Relaxed structures from a DFT study of Ru(chd)(CO)3 adsorbed on Ru(10-15) precovered with 11.8 H per nm²

They can include metastable forms and reference structures, such as a clean host or a free molecule. Learned potentials proposed many of the starting structures, and made any amorphous part.

A slab (C9H28O3Ru101), relaxed in rev-vdW-DF2 with the first 50 atoms held:
141
Lattice="14.2115 0 0 -6.4626 11.9131 0 0 0 27.5" pbc="T T F"
Ru 7.378 0.919 6
Ru 6.086 3.301 6
Ru 4.793 5.684 6
Ru 3.501 8.067 6
Ru 2.208 10.449 6
Ru 0.273 0.148 6.134
Ru -1.02 2.53 6.134
Ru -2.312 4.913 6.134
Ru -3.605 7.296 6.134
Ru -4.897 9.678 6.134
Ru 4.793 1.058 6.803
Ru 3.501 3.441 6.803
Ru 2.208 5.824 6.803
Ru 0.916 8.206 6.803
Ru -0.377 10.589 6.803
Ru 11.899 0.287 6.937
Ru 10.607 2.67 6.937
Ru 9.314 5.053 6.937
Ru 8.022 7.435 6.937
Ru 6.729 9.818 6.937
Ru 2.208 1.198 7.607
Ru 0.916 3.581 7.607
Ru -0.377 5.963 7.607
Ru -1.669 8.346 7.607
Ru -2.962 10.729 7.607
Ru 9.314 0.427 7.741
Ru 8.022 2.81 7.741
Ru 6.729 5.192 7.741
Ru 5.437 7.575 7.741
Ru 4.144 9.957 7.741
Ru -0.377 1.338 8.41
Ru -1.669 3.72 8.41
Ru -2.962 6.103 8.41
Ru -4.254 8.485 8.41
Ru -5.547 10.868 8.41
Ru 6.729 0.567 8.544
Ru 5.437 2.949 8.544
Ru 4.144 5.332 8.544
Ru 2.852 7.714 8.544
Ru 1.559 10.097 8.544
Ru 11.25 1.477 9.214
Ru 9.957 3.86 9.214
Ru 8.665 6.242 9.214
Ru 7.372 8.625 9.214
Ru 6.08 11.008 9.214
Ru 4.144 0.706 9.348
Ru 2.852 3.089 9.348
Ru 1.559 5.471 9.348
Ru 0.267 7.854 9.348
Ru -1.026 10.237 9.348
Ru 8.654 1.615 10.015
Ru 7.376 3.998 10.023
Ru 6.073 6.382 10.017
Ru 4.791 8.775 10.011
Ru 3.491 11.151 10.019
Ru 1.558 0.837 10.11
Ru 0.265 3.224 10.128
Ru -1.029 5.608 10.108
Ru -2.317 7.99 10.127
Ru -3.618 10.376 10.134
Ru 6.072 1.743 10.773
Ru 4.776 4.134 10.769
Ru 3.479 6.506 10.777
Ru 2.191 8.887 10.778
Ru 0.89 11.273 10.767
Ru 13.172 0.966 10.933
Ru 10.57 5.744 10.929
Ru 9.284 8.126 10.949
Ru 7.989 10.492 10.938
Ru 11.902 3.349 10.953
Ru 3.456 1.9 11.624
Ru 2.189 4.235 11.592
Ru 0.866 6.673 11.616
Ru -0.376 9.035 11.612
Ru -1.692 11.408 11.594
Ru 10.611 1.125 11.736
Ru 9.256 3.509 11.726
Ru 7.971 5.862 11.74
Ru 6.685 8.254 11.699
Ru 5.377 10.657 11.796
Ru 0.896 2.019 12.341
Ru -1.696 6.731 12.346
Ru -0.422 4.457 12.363
Ru -2.966 9.177 12.394
Ru -4.305 11.55 12.361
Ru 6.63 3.637 12.49
Ru 5.363 5.96 12.51
Ru 4.088 8.359 12.471
Ru 2.808 10.767 12.526
Ru 7.989 1.205 12.575
H 3.769 0.606 13.038
H -1.381 9.979 13.034
H 1.097 5.529 13.105
Ru 12.641 2.214 13.163
Ru 11.309 4.584 13.16
Ru 10.053 6.964 13.193
Ru 8.709 9.3 13.178
Ru 5.448 1.418 13.332
Ru 4.12 3.76 13.29
H 6.919 5.314 13.276
Ru 2.856 6.147 13.324
Ru 1.557 8.569 13.293
Ru 0.298 10.92 13.303
Ru 7.412 11.775 13.256
C 9.728 1.895 13.443
H 8.608 6.065 13.44
H 7.198 8.416 13.408
H 0.022 3.07 13.608
H -2.629 7.812 13.672
H -3.972 10.191 13.669
O 9.694 3.149 13.84
C 4.537 10.286 13.777
H 6.982 2.191 13.862
H 4.414 6.534 14.02
H 7.544 10.267 14.175
Ru 10.991 0.337 14.257
H 12.232 3.625 14.291
H 9.101 7.975 14.343
H 3.118 4.758 14.421
H 10.524 5.724 14.373
O 4.677 9.226 14.415
H 5.947 0.113 14.469
H 4.608 2.506 14.491
H 2.188 7.344 14.471
H 0.979 9.775 14.512
C 0.526 0.527 14.791
H 2.076 11.82 15.733
O 1.048 0.866 15.774
H 12.855 2.011 15.884
C 9.496 0.384 15.966
C 11.873 1.54 15.989
H 8.723 2.388 15.969
H 10.806 3.402 16.111
C 11.874 0.138 16.26
C 4.127 11.439 16.262
H 4.018 10.359 16.353
H 6.319 11.46 16.387
C 9.423 1.771 16.55
C 10.813 2.423 16.61
H 8.982 1.682 17.56
H 11.115 2.609 17.657

A slab (C9H28O3Ru101), relaxed in rev-vdW-DF2 with the first 50 atoms held:
141
Lattice="14.2115 0 0 -6.4626 11.9131 0 0 0 27.5" pbc="T T F"
Ru 7.378 0.919 6
Ru 6.086 3.301 6
Ru 4.793 5.684 6
Ru 3.501 8.067 6
Ru 2.208 10.449 6
Ru 0.273 0.148 6.134
Ru -1.02 2.53 6.134
Ru -2.312 4.913 6.134
Ru -3.605 7.296 6.134
Ru -4.897 9.678 6.134
Ru 4.793 1.058 6.803
Ru 3.501 3.441 6.803
Ru 2.208 5.824 6.803
Ru 0.916 8.206 6.803
Ru -0.377 10.589 6.803
Ru 11.899 0.287 6.937
Ru 10.607 2.67 6.937
Ru 9.314 5.053 6.937
Ru 8.022 7.435 6.937
Ru 6.729 9.818 6.937
Ru 2.208 1.198 7.607
Ru 0.916 3.581 7.607
Ru -0.377 5.963 7.607
Ru -1.669 8.346 7.607
Ru -2.962 10.729 7.607
Ru 9.314 0.427 7.741
Ru 8.022 2.81 7.741
Ru 6.729 5.192 7.741
Ru 5.437 7.575 7.741
Ru 4.144 9.957 7.741
Ru -0.377 1.338 8.41
Ru -1.669 3.72 8.41
Ru -2.962 6.103 8.41
Ru -4.254 8.485 8.41
Ru -5.547 10.868 8.41
Ru 6.729 0.567 8.544
Ru 5.437 2.949 8.544
Ru 4.144 5.332 8.544
Ru 2.852 7.714 8.544
Ru 1.559 10.097 8.544
Ru 11.25 1.477 9.214
Ru 9.957 3.86 9.214
Ru 8.665 6.242 9.214
Ru 7.372 8.625 9.214
Ru 6.08 11.008 9.214
Ru 4.144 0.706 9.348
Ru 2.852 3.089 9.348
Ru 1.559 5.471 9.348
Ru 0.267 7.854 9.348
Ru -1.026 10.237 9.348
Ru 8.661 1.617 10.011
Ru 7.371 3.985 10.005
Ru 6.081 6.388 10.015
Ru 4.788 8.763 10.012
Ru 3.503 11.161 10.006
Ru 1.551 0.843 10.115
Ru 0.267 3.222 10.113
Ru -1.028 5.61 10.135
Ru -2.319 7.989 10.113
Ru -3.614 10.372 10.116
Ru 6.065 1.744 10.774
Ru 4.777 4.122 10.761
Ru 3.48 6.511 10.763
Ru 2.196 8.883 10.791
Ru 0.891 11.284 10.78
Ru 13.156 0.969 10.939
Ru 11.88 3.347 10.948
Ru 10.584 5.756 10.934
Ru 7.998 10.507 10.933
Ru 9.287 8.124 10.956
Ru 3.436 1.899 11.608
Ru 2.177 4.268 11.619
Ru 0.889 6.657 11.623
Ru -0.412 9.043 11.618
Ru -1.692 11.397 11.598
Ru 7.943 5.856 11.729
Ru 6.706 8.242 11.734
Ru 5.412 10.658 11.721
Ru 10.539 1.119 11.809
Ru 9.293 3.499 11.77
Ru 0.862 2.022 12.376
Ru -0.35 4.378 12.351
Ru -1.705 6.821 12.362
Ru -2.992 9.175 12.362
Ru -4.301 11.553 12.39
Ru 7.986 1.244 12.536
Ru 6.626 3.628 12.493
Ru 5.356 5.999 12.489
Ru 2.769 10.751 12.458
Ru 4.096 8.387 12.575
H 3.787 0.531 13.035
H -0.103 6.097 13.078
Ru 7.389 11.695 13.148
Ru 11.271 4.59 13.194
Ru 8.674 9.367 13.151
H 4.99 9.788 13.237
Ru 5.42 1.38 13.312
Ru 12.514 2.251 13.26
Ru 4.119 3.808 13.293
Ru 2.824 6.146 13.291
Ru 10.021 6.987 13.263
H 5.725 7.654 13.27
Ru 1.558 8.553 13.312
Ru 0.244 10.909 13.281
C 9.284 4.44 13.541
H 1.246 0.687 13.646
H -3.906 10.215 13.64
H -0.048 3.006 13.662
H -2.746 7.911 13.693
C 9.913 0.796 13.773
H 6.945 2.177 13.802
H 5.694 4.703 13.816
O 8.543 5.492 13.831
H 3.2 8.64 14.092
H 12.785 0.741 14.229
H 7.492 10.231 14.214
H -3.075 5.97 14.308
H 8.959 8.02 14.3
H 4.527 2.453 14.431
H 1.752 7.119 14.377
O 3.429 11.607 14.356
H 5.918 0.112 14.477
H 3.196 4.821 14.455
H 0.834 9.712 14.485
Ru 9.905 2.705 14.578
C 11.924 3.228 14.957
H 7.293 3.35 15.594
H 8.045 0.896 15.778
O -1.682 3.611 15.91
C 8.271 3.074 15.995
C 8.683 1.716 16.114
H 9.083 5.065 16.056
C 9.275 4.027 16.337
H 10.452 0.531 16.42
C 10.028 1.531 16.543
C 10.142 3.822 17.548
H 11.01 4.491 17.502
H 11.681 2.286 17.685
C 10.586 2.359 17.67
H 9.55 4.136 18.427
H 10.23 1.908 18.613

A slab (C9H28O3Ru101), relaxed in rev-vdW-DF2 with the first 50 atoms held:
141
Lattice="14.2115 0 0 -6.4626 11.9131 0 0 0 27.5" pbc="T T F"
Ru 7.378 0.919 6
Ru 6.086 3.301 6
Ru 4.793 5.684 6
Ru 3.501 8.067 6
Ru 2.208 10.449 6
Ru 0.273 0.148 6.134
Ru -1.02 2.53 6.134
Ru -2.312 4.913 6.134
Ru -3.605 7.296 6.134
Ru -4.897 9.678 6.134
Ru 4.793 1.058 6.803
Ru 3.501 3.441 6.803
Ru 2.208 5.824 6.803
Ru 0.916 8.206 6.803
Ru -0.377 10.589 6.803
Ru 11.899 0.287 6.937
Ru 10.607 2.67 6.937
Ru 9.314 5.053 6.937
Ru 8.022 7.435 6.937
Ru 6.729 9.818 6.937
Ru 2.208 1.198 7.607
Ru 0.916 3.581 7.607
Ru -0.377 5.963 7.607
Ru -1.669 8.346 7.607
Ru -2.962 10.729 7.607
Ru 9.314 0.427 7.741
Ru 8.022 2.81 7.741
Ru 6.729 5.192 7.741
Ru 5.437 7.575 7.741
Ru 4.144 9.957 7.741
Ru -0.377 1.338 8.41
Ru -1.669 3.72 8.41
Ru -2.962 6.103 8.41
Ru -4.254 8.485 8.41
Ru -5.547 10.868 8.41
Ru 6.729 0.567 8.544
Ru 5.437 2.949 8.544
Ru 4.144 5.332 8.544
Ru 2.852 7.714 8.544
Ru 1.559 10.097 8.544
Ru 11.25 1.477 9.214
Ru 9.957 3.86 9.214
Ru 8.665 6.242 9.214
Ru 7.372 8.625 9.214
Ru 6.08 11.008 9.214
Ru 4.144 0.706 9.348
Ru 2.852 3.089 9.348
Ru 1.559 5.471 9.348
Ru 0.267 7.854 9.348
Ru -1.026 10.237 9.348
Ru 8.657 1.616 10.008
Ru 7.375 3.996 10.023
Ru 6.077 6.381 10.016
Ru 4.79 8.775 10.013
Ru 3.489 11.15 10.019
Ru 1.558 0.835 10.111
Ru 0.265 3.222 10.125
Ru -1.032 5.609 10.113
Ru -2.317 7.989 10.128
Ru -3.613 10.38 10.127
Ru 6.069 1.741 10.766
Ru 4.771 4.132 10.77
Ru 3.482 6.508 10.778
Ru 2.19 8.888 10.785
Ru 0.89 11.272 10.763
Ru 13.169 0.963 10.932
Ru 10.569 5.745 10.926
Ru 7.989 10.492 10.941
Ru 11.897 3.348 10.951
Ru 9.287 8.127 10.956
Ru 3.482 1.895 11.629
Ru 2.19 4.241 11.595
Ru 0.875 6.654 11.61
Ru -0.397 9.067 11.613
Ru -1.691 11.406 11.61
Ru 10.604 1.121 11.738
Ru 9.253 3.507 11.727
Ru 7.974 5.864 11.74
Ru 6.687 8.253 11.698
Ru 5.376 10.657 11.795
Ru 0.874 2.02 12.364
Ru -0.431 4.438 12.367
Ru -1.692 6.743 12.37
Ru -2.979 9.204 12.366
Ru -4.29 11.526 12.365
Ru 6.627 3.622 12.497
Ru 5.373 5.958 12.506
Ru 4.094 8.364 12.475
Ru 2.805 10.772 12.525
Ru 7.972 1.206 12.57
H 1.215 5.355 13.028
H -0.15 7.699 13
H 2.518 1.367 13.083
Ru 12.627 2.205 13.161
Ru 11.305 4.581 13.156
Ru 10.052 6.977 13.193
Ru 8.713 9.301 13.182
Ru 5.447 1.4 13.305
Ru 4.138 3.758 13.297
H 6.932 5.305 13.267
Ru 2.885 6.151 13.33
Ru 1.558 8.577 13.303
Ru 0.274 10.924 13.292
Ru 7.395 11.763 13.26
C 9.72 1.894 13.442
H 8.603 6.085 13.439
H 7.204 8.408 13.405
H 0.014 3.05 13.637
H -2.629 7.815 13.665
H -3.962 10.207 13.684
H 7.016 2.192 13.845
O 9.691 3.148 13.836
C 4.564 10.29 13.773
H 4.428 6.587 14.015
H 7.534 10.251 14.171
Ru 10.973 0.341 14.264
H 12.224 3.617 14.293
H 5.849 0.065 14.445
H 3.186 4.786 14.447
H 10.527 5.729 14.366
H 9.102 7.978 14.351
O 4.713 9.235 14.416
H 4.586 2.481 14.476
H 2.214 7.362 14.47
H 0.979 9.783 14.508
C 0.416 0.474 14.859
H 2.018 11.828 15.686
C 9.434 0.386 15.941
O 0.901 0.793 15.865
H 12.798 2.001 15.936
H 8.664 2.391 15.945
C 11.814 1.532 16.024
H 10.75 3.396 16.116
C 11.804 0.128 16.289
H 3.939 10.354 16.333
C 4.055 11.435 16.253
H 6.242 11.446 16.436
C 9.354 1.769 16.533
C 10.744 2.418 16.619
H 8.899 1.673 17.535
H 11.025 2.608 17.671

A slab (C9H28O3Ru101), relaxed in rev-vdW-DF2 with the first 50 atoms held:
141
Lattice="14.2115 0 0 -6.4626 11.9131 0 0 0 27.5" pbc="T T F"
Ru 7.378 0.919 6
Ru 6.086 3.301 6
Ru 4.793 5.684 6
Ru 3.501 8.067 6
Ru 2.208 10.449 6
Ru 0.273 0.148 6.134
Ru -1.02 2.53 6.134
Ru -2.312 4.913 6.134
Ru -3.605 7.296 6.134
Ru -4.897 9.678 6.134
Ru 4.793 1.058 6.803
Ru 3.501 3.441 6.803
Ru 2.208 5.824 6.803
Ru 0.916 8.206 6.803
Ru -0.377 10.589 6.803
Ru 11.899 0.287 6.937
Ru 10.607 2.67 6.937
Ru 9.314 5.053 6.937
Ru 8.022 7.435 6.937
Ru 6.729 9.818 6.937
Ru 2.208 1.198 7.607
Ru 0.916 3.581 7.607
Ru -0.377 5.963 7.607
Ru -1.669 8.346 7.607
Ru -2.962 10.729 7.607
Ru 9.314 0.427 7.741
Ru 8.022 2.81 7.741
Ru 6.729 5.192 7.741
Ru 5.437 7.575 7.741
Ru 4.144 9.957 7.741
Ru -0.377 1.338 8.41
Ru -1.669 3.72 8.41
Ru -2.962 6.103 8.41
Ru -4.254 8.485 8.41
Ru -5.547 10.868 8.41
Ru 6.729 0.567 8.544
Ru 5.437 2.949 8.544
Ru 4.144 5.332 8.544
Ru 2.852 7.714 8.544
Ru 1.559 10.097 8.544
Ru 11.25 1.477 9.214
Ru 9.957 3.86 9.214
Ru 8.665 6.242 9.214
Ru 7.372 8.625 9.214
Ru 6.08 11.008 9.214
Ru 4.144 0.706 9.348
Ru 2.852 3.089 9.348
Ru 1.559 5.471 9.348
Ru 0.267 7.854 9.348
Ru -1.026 10.237 9.348
Ru 8.664 1.613 10.029
Ru 7.376 3.999 10.014
Ru 6.072 6.385 10.013
Ru 4.794 8.773 10.016
Ru 3.49 11.146 10.026
Ru 1.544 0.843 10.124
Ru 0.256 3.225 10.138
Ru -1.027 5.606 10.13
Ru -2.321 7.986 10.133
Ru -3.614 10.375 10.134
Ru 6.062 1.76 10.767
Ru 4.783 4.146 10.784
Ru 3.481 6.517 10.807
Ru 2.203 8.899 10.768
Ru 0.898 11.277 10.815
Ru 13.154 0.972 10.922
Ru 11.871 3.354 10.937
Ru 10.576 5.743 10.937
Ru 9.284 8.118 10.937
Ru 7.998 10.492 10.934
Ru 3.449 1.867 11.61
Ru 2.171 4.268 11.604
Ru 0.872 6.65 11.59
Ru -0.407 9.039 11.603
Ru -1.681 11.409 11.609
Ru 9.265 3.489 11.73
Ru 7.961 5.858 11.717
Ru 6.674 8.242 11.707
Ru 5.382 10.636 11.728
Ru 10.564 1.104 11.761
Ru 0.856 1.989 12.364
Ru -0.432 4.413 12.383
Ru -1.701 6.748 12.354
Ru -2.995 9.155 12.404
Ru -4.338 11.566 12.378
Ru 7.95 1.21 12.513
Ru 6.687 3.636 12.476
Ru 5.406 5.961 12.475
Ru 4.136 8.431 12.491
Ru 2.745 10.759 12.5
H 3.815 0.593 13.036
H 2.406 2.972 12.996
H -1.419 10.018 12.991
Ru 11.287 4.572 13.147
Ru 7.404 11.745 13.14
Ru 12.636 2.224 13.151
Ru 9.998 6.934 13.189
Ru 8.678 9.353 13.186
H 9.501 0.533 13.273
Ru 5.447 1.476 13.32
Ru 4.178 3.798 13.267
Ru 1.548 8.543 13.286
H 9.725 3.692 13.436
H 8.448 6.097 13.429
Ru 2.818 6.178 13.393
H 7.138 8.508 13.421
Ru 0.271 10.914 13.37
H 5.789 10.917 13.426
H 11.136 1.381 13.457
H -2.677 7.781 13.678
H -3.994 10.18 13.677
H 7.001 2.25 13.843
H 4.389 5.4 14.109
H 11.914 3.362 14.344
H 10.431 5.64 14.345
H 9.055 7.989 14.307
H 7.813 10.428 14.328
H 5.912 0.226 14.431
H 13.236 1.022 14.354
C 1.319 5.571 14.431
H 4.717 2.599 14.507
O 0.352 4.867 14.575
C 3.451 7.834 14.613
O 4.515 8.426 14.753
C 0.7 8.964 15.024
O 0.061 9.923 15.429
Ru 1.803 7.375 15.607
H 3.229 5.095 16.68
H 4.933 6.859 17.003
C 2.944 6.074 17.078
H 4.283 9.048 17.382
H 1.872 9.617 17.4
H 0.867 5.42 17.476
C 1.587 6.24 17.47
C 2.198 8.575 17.463
C 4.06 6.895 17.671
C 1.181 7.597 17.673
H 0.137 7.862 17.852
C 3.619 8.35 17.912
H 4.377 6.416 18.616
H 3.687 8.61 18.984

A slab (C9H28O3Ru101), relaxed in rev-vdW-DF2 with the first 50 atoms held:
141
Lattice="14.2115 0 0 -6.4626 11.9131 0 0 0 27.5" pbc="T T F"
Ru 7.378 0.919 6
Ru 6.086 3.301 6
Ru 4.793 5.684 6
Ru 3.501 8.067 6
Ru 2.208 10.449 6
Ru 0.273 0.148 6.134
Ru -1.02 2.53 6.134
Ru -2.312 4.913 6.134
Ru -3.605 7.296 6.134
Ru -4.897 9.678 6.134
Ru 4.793 1.058 6.803
Ru 3.501 3.441 6.803
Ru 2.208 5.824 6.803
Ru 0.916 8.206 6.803
Ru -0.377 10.589 6.803
Ru 11.899 0.287 6.937
Ru 10.607 2.67 6.937
Ru 9.314 5.053 6.937
Ru 8.022 7.435 6.937
Ru 6.729 9.818 6.937
Ru 2.208 1.198 7.607
Ru 0.916 3.581 7.607
Ru -0.377 5.963 7.607
Ru -1.669 8.346 7.607
Ru -2.962 10.729 7.607
Ru 9.314 0.427 7.741
Ru 8.022 2.81 7.741
Ru 6.729 5.192 7.741
Ru 5.437 7.575 7.741
Ru 4.144 9.957 7.741
Ru -0.377 1.338 8.41
Ru -1.669 3.72 8.41
Ru -2.962 6.103 8.41
Ru -4.254 8.485 8.41
Ru -5.547 10.868 8.41
Ru 6.729 0.567 8.544
Ru 5.437 2.949 8.544
Ru 4.144 5.332 8.544
Ru 2.852 7.714 8.544
Ru 1.559 10.097 8.544
Ru 11.25 1.477 9.214
Ru 9.957 3.86 9.214
Ru 8.665 6.242 9.214
Ru 7.372 8.625 9.214
Ru 6.08 11.008 9.214
Ru 4.144 0.706 9.348
Ru 2.852 3.089 9.348
Ru 1.559 5.471 9.348
Ru 0.267 7.854 9.348
Ru -1.026 10.237 9.348
Ru 8.666 1.618 10.018
Ru 7.371 4.002 10.021
Ru 6.08 6.38 10.02
Ru 4.788 8.765 10.016
Ru 3.495 11.149 10.019
Ru 1.563 0.846 10.12
Ru 0.271 3.23 10.12
Ru -1.023 5.617 10.117
Ru -2.319 7.992 10.111
Ru -3.604 10.373 10.117
Ru 6.066 1.75 10.767
Ru 4.772 4.131 10.767
Ru 3.481 6.515 10.767
Ru 2.187 8.897 10.771
Ru 0.895 11.279 10.77
Ru 11.879 3.36 10.947
Ru 10.581 5.739 10.939
Ru 9.286 8.125 10.939
Ru 8 10.512 10.95
Ru 13.173 0.979 10.951
Ru 3.486 1.894 11.62
Ru 2.195 4.274 11.62
Ru 0.908 6.655 11.622
Ru -0.378 9.048 11.638
Ru -1.684 11.43 11.621
Ru 10.584 1.119 11.731
Ru 9.284 3.499 11.732
Ru 8.002 5.882 11.724
Ru 6.704 8.258 11.73
Ru 5.418 10.646 11.722
Ru 0.887 2.025 12.379
Ru -0.397 4.414 12.377
Ru -1.728 6.77 12.376
Ru -3.02 9.16 12.375
Ru -4.274 11.558 12.378
Ru 7.962 1.237 12.509
Ru 6.665 3.619 12.511
Ru 5.376 5.996 12.511
Ru 4.085 8.38 12.507
Ru 2.795 10.773 12.508
Ru 12.565 2.199 13.147
Ru 11.271 4.588 13.143
Ru 9.985 6.961 13.147
H -1.375 8.503 13.098
Ru 8.701 9.326 13.142
H 9.589 0.592 13.239
H 8.292 2.959 13.246
H 6.997 5.34 13.242
H 5.716 7.714 13.239
H 4.431 10.111 13.202
Ru 7.395 11.721 13.153
Ru 5.443 1.41 13.285
Ru 4.148 3.791 13.284
Ru 2.859 6.176 13.286
Ru 1.592 8.558 13.294
Ru 0.288 10.963 13.293
H 1.278 0.683 13.646
H -0.016 3.082 13.643
H -1.344 5.461 13.67
H -3.907 10.191 13.669
H 12.619 0.688 14.135
H 7.476 10.209 14.143
H 11.354 3.076 14.16
H 10.099 5.478 14.191
H 8.803 7.858 14.193
H 6.059 0.216 14.484
H 4.736 2.568 14.47
H 3.45 4.958 14.471
H 2.21 7.351 14.488
H 0.985 9.785 14.473
H 5.518 9.211 15.136
H 4.355 11.493 15.102
C 4.962 9.579 16.001
C 4.315 10.847 15.982
O -0.947 1.938 16.946
O 8.838 9.838 17.008
C 12.975 0.832 17.105
C 7.773 10.262 17.145
C 3.769 11.273 17.235
H 9.885 0.396 17.289
C 4.969 8.918 17.271
H 5.603 8.029 17.355
Ru 5.988 10.922 17.411
H 3.035 8.123 17.727
H 1.984 10.185 17.695
C 3.71 8.908 18.116
C 3.01 10.28 18.094
H 3.961 8.614 19.145
H 2.906 10.681 19.113
C 5.984 10.949 19.323
O 5.909 10.929 20.474

A slab (C9H28O3Ru101), relaxed in rev-vdW-DF2 with the first 50 atoms held:
141
Lattice="14.2115 0 0 -6.4626 11.9131 0 0 0 27.5" pbc="T T F"
Ru 7.378 0.919 6
Ru 6.086 3.301 6
Ru 4.793 5.684 6
Ru 3.501 8.067 6
Ru 2.208 10.449 6
Ru 0.273 0.148 6.134
Ru -1.02 2.53 6.134
Ru -2.312 4.913 6.134
Ru -3.605 7.296 6.134
Ru -4.897 9.678 6.134
Ru 4.793 1.058 6.803
Ru 3.501 3.441 6.803
Ru 2.208 5.824 6.803
Ru 0.916 8.206 6.803
Ru -0.377 10.589 6.803
Ru 11.899 0.287 6.937
Ru 10.607 2.67 6.937
Ru 9.314 5.053 6.937
Ru 8.022 7.435 6.937
Ru 6.729 9.818 6.937
Ru 2.208 1.198 7.607
Ru 0.916 3.581 7.607
Ru -0.377 5.963 7.607
Ru -1.669 8.346 7.607
Ru -2.962 10.729 7.607
Ru 9.314 0.427 7.741
Ru 8.022 2.81 7.741
Ru 6.729 5.192 7.741
Ru 5.437 7.575 7.741
Ru 4.144 9.957 7.741
Ru -0.377 1.338 8.41
Ru -1.669 3.72 8.41
Ru -2.962 6.103 8.41
Ru -4.254 8.485 8.41
Ru -5.547 10.868 8.41
Ru 6.729 0.567 8.544
Ru 5.437 2.949 8.544
Ru 4.144 5.332 8.544
Ru 2.852 7.714 8.544
Ru 1.559 10.097 8.544
Ru 11.25 1.477 9.214
Ru 9.957 3.86 9.214
Ru 8.665 6.242 9.214
Ru 7.372 8.625 9.214
Ru 6.08 11.008 9.214
Ru 4.144 0.706 9.348
Ru 2.852 3.089 9.348
Ru 1.559 5.471 9.348
Ru 0.267 7.854 9.348
Ru -1.026 10.237 9.348
Ru 8.667 1.615 10.021
Ru 7.371 4.004 10.019
Ru 6.083 6.381 10.013
Ru 4.781 8.752 9.995
Ru 3.488 11.15 10.003
Ru 1.555 0.842 10.128
Ru 0.262 3.219 10.14
Ru -1.033 5.612 10.121
Ru -2.334 8.002 10.121
Ru -3.618 10.378 10.124
Ru 6.064 1.749 10.806
Ru 4.783 4.138 10.779
Ru 3.486 6.52 10.775
Ru 2.198 8.899 10.769
Ru 0.909 11.282 10.782
Ru 13.162 0.983 10.929
Ru 11.872 3.361 10.937
Ru 9.278 8.123 10.947
Ru 7.99 10.48 10.922
Ru 10.584 5.738 10.961
Ru 3.482 1.878 11.611
Ru 2.17 4.273 11.603
Ru 0.894 6.647 11.604
Ru -0.419 9.018 11.61
Ru -1.695 11.424 11.613
Ru 10.59 1.102 11.722
Ru 9.275 3.495 11.73
Ru 7.994 5.911 11.716
Ru 6.714 8.261 11.7
Ru 5.377 10.6 11.698
Ru 0.876 1.981 12.421
Ru -0.397 4.414 12.402
Ru -1.731 6.819 12.359
Ru -3.042 9.152 12.359
Ru -4.26 11.558 12.402
Ru 7.974 1.204 12.534
Ru 6.653 3.639 12.533
Ru 5.415 6.017 12.497
Ru 4.13 8.392 12.501
Ru 2.816 10.787 12.485
H 2.527 2.817 13.013
H -1.448 10.123 13.009
H 1.253 5.305 13.071
H -0.038 7.72 13.053
Ru 7.278 11.692 13.098
H 9.639 0.585 13.248
Ru 12.572 2.156 13.192
H 8.257 2.932 13.187
Ru 11.289 4.633 13.196
H 7.042 5.389 13.248
Ru 10.02 6.988 13.167
Ru 8.719 9.355 13.229
Ru 5.468 1.411 13.306
Ru 4.162 3.815 13.262
Ru 2.891 6.177 13.33
Ru 1.595 8.579 13.325
Ru 0.296 10.931 13.262
H 9.79 3.831 13.433
H 5.918 10.548 13.389
H -0.06 3.07 13.656
H -1.389 5.457 13.704
H 4.465 7.033 13.817
H 3.148 9.411 13.819
H 6.978 0.629 14.131
H 5.63 3.115 14.125
C 2.99 0.174 14.213
H 11.567 3.199 14.251
H 10.348 5.541 14.331
H 3.397 4.937 14.489
H 2.034 7.27 14.483
H 0.853 9.689 14.488
C 12.293 0.806 14.574
O 4.049 0.58 14.676
Ru -5.231 11.763 14.936
H 8.481 6.973 15
C 8.98 7.958 15.07
H 6.952 8.801 15.1
C 8.013 9.026 15.273
H -2.962 9.731 15.269
O 11.845 0.351 15.557
H -3.201 7.35 15.635
C -4.016 8 15.991
C 1.174 1.315 16.092
C -3.471 9.416 16.198
C 8.303 10.093 16.22
C -4.575 10.378 16.591
O 1.139 2.256 16.772
H 7.462 10.543 16.756
H 9.87 7.576 16.963
H -2.694 9.409 16.978
H -4.41 10.992 17.478
